Zr2Ti2Si3Ge in P1, Ga-for-Si substitution (site 2 of 3), 1 in every 12 substituted by DFT-PBEsol => substitutional energy 0.31 eV
VWN2 in Pmm2, Ti-for-vanadium substitution, 1 in every 8 substituted by revPBE (remark: doubtful: it includes the strain energy of another functional's geometry) => substitutional energy -1.30 eV
ordered W0.5Mo0.5Se2 in P-6m2, Sb-for-Mo substitution, (0001)-oriented, in-plane biaxial strain of +2.4%, 1 of 4 sites doped by PET-OMat-S+D3(BJ) (machine-learned potential) => substitutional energy 4.08 eV
Y2Se2HI in Pmm2, As-for-Se substitution (10-fold site), 1 in every 8 substituted by DFT (LDA) (remark: doubtful: it includes the strain energy of another functional's geometry) => substitutional energy 2.01 eV
ordered Si0.5Sn0.5 in R-3m, Al-for-Si substitution, 1 in every 14 substituted by PET-OMat-S (machine-learned potential) => substitutional energy 0.14 eV
InGa3Al2N6 in P-4m2, Zn substituting for In, 1 in 4 by DFT-PBEsol => substitutional energy 0.73 eV
TaRu2Al in P4/mmm, Zn substituting for Al, 1 in 8 by PET-OMat-S (machine-learned potential) => substitutional energy 1.03 eV
Ta2W2Se7Te in P1, I substituting for Se (site 6 of 7), 1 in 14 by PET-MAD-S 1.6 (machine-learned potential) (remark: doubtful: it includes the strain energy of another functional's geometry) => substitutional energy 0.76 eV
Fe3Sn in P63/mmc, Bi substituting for Sn, 1 in 6 by MACE-MPA-0 (machine-learned potential) => substitutional energy 1.09 eV
YCo2Ge2 in I4/mmm, Ni-for-Co substitution, 1 in every 10 substituted by DFT-PBEsol => substitutional energy -0.02 eV
ordered Si0.5Ge0.5 in P3m1, As-for-Ge substitution (site 3 of 6), 1 in every 18 substituted by PET-OMat-S (machine-learned potential) => substitutional energy 0.28 eV
Nb2WCN2 in Amm2, Sb-for-Nb substitution (next to 2 C and 4 N), 1 in every 10 substituted by DFT-PBEsol => substitutional energy 5.30 eV
CdSnSb2 in R3m, S-for-Sb substitution (next to 1 Cd and 3 Sn), 1 in every 14 substituted by DFT-PBEsol => substitutional energy -0.01 eV
hcp Pt in P6_3/mmc, Pd at a substitutional site, 1 in every 36 substituted by DFT-PBE => substitutional energy -0.05 eV
TiNbW2Al12 in Fmmm, Hg-for-Al substitution (next to 8 Al, 1 Nb, 1 Ti and 2 W), 1 in every 24 substituted by SevenNet-0 (machine-learned potential) => substitutional energy 0.99 eV
NaCl-type ThN, Cl-for-N substitution, 1 in every 16 substituted by DFT-PBEsol (remark: doubtful) => substitutional energy 1.36 eV
wurtzite-stannite Cu2CdGeS4 in Pmn21, P substituting for S (site 2 of 3), 1 in 16 by PW91 (remark: doubtful: it includes the strain energy of another functional's geometry) => substitutional energy 1.31 eV
ordered Sc0.6In0.4N in C2/m, Cd-for-In substitution, 1 in every 6 substituted by MACE-MPA-0 (machine-learned potential) => substitutional energy 0.77 eV
Si7C in P-43m, As-for-C substitution, 1 in every 4 substituted by DFT-r2SCAN (remark: doubtful: it includes the strain energy of another functional's geometry) => substitutional energy -1.44 eV
Ti6CN5 in P-1, P-for-N substitution (site 1 of 3), 1 in every 10 substituted by MACE-MPA-0 (machine-learned potential) => substitutional energy 2.96 eV
ordered Ga0.25Al0.75As in P2/m, Pb-for-Al substitution (site 3 of 3), 1 in every 12 substituted by DFT-PBE => substitutional energy 1.35 eV
Hf2TiCN2 in I4mm, Sn-for-Ti substitution, 1 in every 5 substituted by DFT-PBEsol (remark: doubtful) => substitutional energy 5.65 eV
rock-salt CsF in Fm-3m, K substituting for Cs, 1 in 16 by rev-vdW-DF2 (remark: doubtful: it includes the strain energy of another functional's geometry) => substitutional energy 0.13 eV
PbCdSe2 in R-3m, Ag-for-Pb substitution, 1 in every 7 substituted by PET-OMAD-S (machine-learned potential) => substitutional energy 1.24 eV